Simulation summary

LDA run on ordered Ga0.5Al0.5Sb in P3m1 (remark: without LO-TO splitting) finished: maximum zone-center phonon frequency (no LO-TO splitting) = 321 1/cm
SevenNet-l3i5 (machine-learned potential) run on Zr4CdSnC2 in P-6m2 finished: c44 = 43.83 GPa
LDA run on InAl2Sb3 in I-4m2 finished: mean atomic volume = 30.1 A^3/atom
PET-OMAD-S (machine-learned potential) run on ordered Ga0.5Al0.5P in R3m, uniaxial strain ε = +3% along [1-100] finished: ΔE vs. the undeformed cell = 6.591 meV per atom, σ (uniaxial, tension positive) = 3.504 GPa